{"compound": "oxygen vacancy (V_O) close to the interface between amorphous HfO2 and amorphous In3GaZn2O8", "system": "at a depth of 2.9 Å in amorphous In3GaZn2O8 from interface 1, with 2 Ga and 2 In nearest neighbors", "method": "HSE", "remark": "one site in one model; a charge may be bound only by the small cell; this method missed its lab check", "isotropic 115In hyperfine parameter at the most spin-polarized atom in charge state +1 [MHz]": 4040.0}